{"compound": "O atom loss from gaseous MoO(NH₂)₂ to form Mo(NH₂)₂", "method": "PBE0-D3(BJ)//ωB97X-D3(BJ)", "remark": "not checked against measurements; a ground state's spin is unsure", "bond dissociation energy at 0 K [eV]": 6.21}
{"compound": "the gas-phase dissociation Fe(CO)3(OH2) → Fe(CO)3 + H2O", "method": "r²SCAN-D4//ωB97X-D3(BJ)", "remark": "not checked against measurements", "bond dissociation energy at 0 K [eV]": 0.86}